* Hf3Sc3Au8 (Amm2): PBEsol average DOS within approximately ±0.4 eV of the Fermi level 0.705 states/eV per atom, excess enthalpy over a mechanical mixture of I4/mmm Sc3Au4 and I4/mmm Hf3Au4 14.74 meV/atom
* Sn2Si5GeC2 (Cm): r2SCAN average DOS within approximately ±0.4 eV of the Fermi level 0.237 states/eV per atom
* copper cobalt titanium selenide CuCoTiSe4 (Imma): MGGAC average DOS within approximately ±0.4 eV of the Fermi level 0.265 states/eV per atom
* intermetallic CaSn2Bi2 (Cmcm), neutral Sn vacancy defect (site 1 of 2), calculated in a cell of 30 atoms: HSE06 average DOS within approximately ±0.4 eV of the Fermi level 0.409 states/eV per atom
* intermetallic Ni2Fe2Co3 (Cm): r2SCAN average DOS within approximately ±0.4 eV of the Fermi level 0.839 states/eV per atom, spin polarization around the Fermi energy -68.60 %, maximum atom-resolved spin moment 2.759 Bohr magnetons
* intermetallic Li5Tl2 (R-3m), Ag-on-Tl substitution, 1 out of 8: WC average DOS within approximately ±0.4 eV of the Fermi level 0.349 states/eV per atom
* CaMgGa2 (P4/mmm), Ag substituting for Mg, 1 in 8: HSEsol average DOS within approximately ±0.4 eV of the Fermi level 0.267 states/eV per atom
* EuB3O6 (C2/c): PBEsol+SOC average DOS within approximately ±0.4 eV of the Fermi level 0.651 states/eV per atom, maximum atom-resolved spin moment 5.984 Bohr magnetons, largest orbital moment magnitude on any atom 1.280 Bohr magnetons
* La2Ni3MnSi4 (P-4m2): PBEsol average DOS within approximately ±0.4 eV of the Fermi level 0.616 states/eV per atom, spin polarization around the Fermi energy 0.75 %, maximum atom-resolved spin moment 2.331 Bohr magnetons
* calcium yttrium nickel arsenide CaYNi2As2 (P6_3/mmc), Zn-on-Ni substitution, 1 out of 12: r2SCAN average DOS within approximately ±0.4 eV of the Fermi level 0.449 states/eV per atom
* TiCo2Pt (P4/mmm): LAK (remark: doubtful: a missing or small moment may come from starting with too little spin, or none) average DOS within approximately ±0.4 eV of the Fermi level 0.670 states/eV per atom
* titanium molybdenum cobalt silicide Ti3MoCo2Si3 (Amm2): r2SCAN average DOS within approximately ±0.4 eV of the Fermi level 0.530 states/eV per atom
* 2H-silver, substitutional Nb atom, 2.78% Nb doping: r²SCAN+rVV10 average DOS within approximately ±0.4 eV of the Fermi level 0.365 states/eV per atom
* Ti2CrMoC4 (P-1), neutral Ti-on-Cr antisite, 32-atom cell: HSE06 average DOS within approximately ±0.4 eV of the Fermi level 0.192 states/eV per atom, spin polarization around the Fermi energy -11.49 %, net magnetic moment of the simulation cell (spin only) 2.332 Bohr magnetons, maximum atom-resolved spin moment 2.378 Bohr magnetons
* antiperovskite InCo3N: PBEsol average DOS within approximately ±0.4 eV of the Fermi level 0.804 states/eV per atom, spin polarization around the Fermi energy -36.22 %, maximum atom-resolved spin moment 0.858 Bohr magnetons
* Pt5Se9Te (P3m1), neutral Se vacancy (site 3 of 9), 45-atom cell: OFR2 average DOS within approximately ±0.4 eV of the Fermi level 0.270 states/eV per atom
* niobium sulfide Nb3S4 (P6_3/m), Sb-on-Nb substitution, 1 out of 12: HSE06 average DOS within approximately ±0.4 eV of the Fermi level 0.144 states/eV per atom
* SnSi4CGe4 (I-4m2), neutral Si on the C site, calculated in a cell of 50 atoms: HSE06 average DOS within approximately ±0.4 eV of the Fermi level 0.103 states/eV per atom
* chromium tungsten molybdenum nitride Cr2WMoN4 (P3m1), F-on-N substitution (site 3 of 8), 4.17% F doping: optB88-vdW average DOS within approximately ±0.4 eV of the Fermi level 0.628 states/eV per atom
* niobium titanium oxide NbTi3O8 (Pmm2): vdW-DF3-opt2 average DOS within approximately ±0.4 eV of the Fermi level 0.496 states/eV per atom
* calcium ruthenium iridium silicide CaRuIrSi2 (I-4m2): r2SCAN average DOS within approximately ±0.4 eV of the Fermi level 0.395 states/eV per atom
* RhPtGe2 (Pmn21): r2SCAN average DOS within approximately ±0.4 eV of the Fermi level 0.213 states/eV per atom
* intermetallic MnFeCo3Ni3 (Pmmm), vanadium-on-Mn substitution, 1 out of 4: LDA (remark: doubtful) average DOS within approximately ±0.4 eV of the Fermi level 1.225 states/eV per atom, spin polarization around the Fermi energy -17.70 %, net magnetic moment of the simulation cell (spin only) 40.69 Bohr magnetons, maximum atom-resolved spin moment 2.840 Bohr magnetons
* ZrTa2NbN4 (P4mm): HSE06 average DOS within approximately ±0.4 eV of the Fermi level 0.312 states/eV per atom